Simulation summary

Q: What does DFT (r2SCAN) give for S6ScY5 [#12]?
A: The bulk modulus is 100 GPa.

Task: estimate the DFT (r2SCAN) result for Tl2Cr3S6 [C2/m].
Answer: magnetisation 0.41 T and spin polarisation at Fermi level 45 %